Computed values

Compound	System	Functional	Remark	Segregation energy from its most stable site in bulk Cu (negative if bound) [eV]
Zr diffusion along the Σ5 (210)[001] symmetric tilt grain boundary in fcc Cu	-	RPBE	the same calculation in r2SCAN missed its lab check	-1.14
lateral Ru diffusion within the coincidence-lattice interface of Cu(111) on Ti-terminated TiN(111)	4:3 lattice match, 30° rotation, strains of -2.4% and -2.4% in TiN	RPBE	the same calculation in r2SCAN missed its lab check; an idealized interface; may depend on the cell's width	-0.90